Formula & System & Functional & Remark & Result \\
\hline
clean AlN(10-10) surface & ordered monolayer of the carboxylic acid C7H5F9O2 (R-COOH → RCOO* + H*, R = 1H,1H,2H,2H-perfluorohexyl, H* on a surface anion) & optB88-vdW on rev-vdW-DF2 geometries & this kind of calculation missed its lab check & coverage Γ of lowest E per molecule (tested at 2.16, 2.59 and 3.24) 2.16 molecules/nm² \\
pristine (10-10) surface of wurtzite ZnO & ordered monolayer of the amine C8H19N (R-NH2 → RNH2*, R = octyl) & rev-vdW-DF2 & this kind of calculation missed its lab check & coverage Γ of lowest E per molecule (tested at 2.98, 3.98 and 4.47) 2.98 molecules/nm² \\
clean NiAl(110) surface & ordered monolayer of the carboxylic acid C7H6O2 (R-COOH → RCOO* + ½ H2, R = phenyl) & BEEF-vdW on rev-vdW-DF2 geometries & this kind of calculation missed its lab check & preferred areal density based on per-molecule energy (3.46 versus 4.33) 4.33 molecules/nm² \\
bare Au(111) & ordered monolayer of the amine C10H6F17N (R-NH2 → RNH2*, R = 1H,1H,2H,2H-perfluorodecyl) & optB88-vdW on rev-vdW-DF2 geometries & this kind of calculation missed its lab check; without the herringbone reconstruction & coverage Γ of lowest E per molecule (tested at 2.29, 2.75 and 3.43) 2.75 molecules/nm² \\
bare tetragonal SrTiO3(001), TiO2-ended & ordered monolayer of the alcohol C8H18O (R-OH → RO* + H*, R = octyl, H* on a surface anion) & BEEF-vdW on rev-vdW-DF2 geometries & this kind of calculation missed its lab check & preferred areal density based on per-molecule energy (3.3 versus 4.95) 3.30 molecules/nm² \\
bare GaN(10-10) & ordered monolayer of the carboxylic acid C12H24O2 (R-COOH → RCOO* + H*, R = undecyl, H* on a surface anion) & r2SCAN+rVV10 on rev-vdW-DF2 geometries & this kind of calculation missed its lab check & coverage Γ of lowest E per molecule (tested at 2.43, 3.04 and 4.06) 2.43 molecules/nm² \\
bare (-111) surface of the monoclinic polymorph of ZrO2 & ordered monolayer of the phosphonic acid C12H24F3O3P (R-PO(OH)2 → RPO3H* + H*, R = 12,12,12-trifluorododecyl, H* on a surface anion) & rev-vdW-DF2 & this kind of calculation missed its lab check; at one density or more, a proton has passed between the heads, so the equation gives their average form; at one density or more, protons moved, so the layer isn't quite the equation's product & preferred areal density based on per-molecule energy (2.25 versus 4.51) 2.25 molecules/nm² \\
bare Rh(111) & ordered monolayer of the phosphonic acid C11H26NO3P (R-PO(OH)2 → RPO3H* + ½ H2, R = 11-aminoundecyl) & rev-vdW-DF2 & this kind of calculation missed its lab check & coverage Γ of lowest E per molecule (tested at 3.22, 4.02 and 4.6) 4.02 molecules/nm² \\